Simulation summary

Compound	Space group	Case	Method	Remark	Result
Pd4Cu3Sn2	C2/m	(100) surface, 8.0 Å film	DFT-PBEsol	-	vacuum work function 4.51 eV
ZrSnSSe3	Pm	-	DFT-r2SCAN	-	electron effective mass m* 0.80 m0
gamma-MoNi3	-	(001) face, film thickness 8.8 Å	DFT-r2SCAN	-	nearest-neighbor distance averaged over all atoms 2.457 Å; vertical distance between the film's topmost and bottommost nuclei 7.103 Å; shortest interatomic distance 2.436 Å
Ag2HgSiS4	Pmn21	zinc replacing mercury (Zn_Hg), sublattice concentration 1/4	DFT-HSE06	-	calculated maximum gap around the Fermi energy 1.863 eV; calculated occupied-unoccupied gap 1.863 eV
MgCd4O5	-	(001) thin film, roughly 9 Å in thickness, outermost Cd sites occupied by Hg	DFT-PBEsol	doubtful	vacuum work function 5.08 eV
Zr4Ta2Si3C2	C2	-	MACE-MPA-0 (machine-learned potential)	-	mixing energy relative to Zr4Ta2C5 and Zr4Ta2Si5 in the C2/m structure 190.5 meV/atom
BeAs2	P21/c	(001) face, film thickness 11.0 Å	DFT-HSE06	-	EA 4.75 eV
KNaNbOF5	P4/nmm	(100) surface, 8.9 Å film	DFT-HSE06	-	valence band maximum below the vacuum level 9.24 eV